{"compound": "H-terminated Si(001)-(2×1) under +1.5% biaxial strain", "system": "neutral N atom on Si's site, in-plane supercell area 2.44 nm²", "method": "rev-vdW-DF2//r2SCAN+rVV10", "remark": "r2SCAN+rVV10 missed its lab check", "ΔE_seg(9→1), site H lost to the gas phase as ½ H2, negative = favourable [eV]": -1.33}